Computed values

Within r2SCAN+rVV10, a slab of Pca2_1 Hf<sub>0.5</sub>Zr<sub>0.5</sub>O<sub>2</sub>(001) in contact on both sides with the (001) surface of short-circuited rhodium electrodes (t<sub>FE</sub> = 8 cation layers, ordered cations, fcc-Rh strained to the FE lattice, abrupt monodomain model, P vs. cubic fluorite, layer 1 at the interface P points away from) (remark: not checked against measurements; the electrode is strained by up to 6.2%; an electrode reconstructed) is found to have an out-of-plane polar cation-anion offset in cation plane 2 of 0.31 Å, an out-of-plane polar cation-anion offset in cation plane 3 of 0.32 Å, an out-of-plane polar cation-anion offset in cation plane 4 of 0.32 Å, an out-of-plane polar cation-anion offset in cation plane 5 of 0.32 Å, an out-of-plane polar cation-anion offset in cation plane 6 of 0.33 Å and an out-of-plane polar cation-anion offset in cation plane 7 of 0.34 Å.
O<sub>3</sub>/MgO(100), clean surface (non-dissociative adsorption, θ = 0.71 nm⁻²) was studied in RPBE-D3//r2SCAN+rVV10 (remark: the gap nearly closes, so it's sensitive to the cell and method), where its adsorption energy (negative if bound) equals -0.68 eV.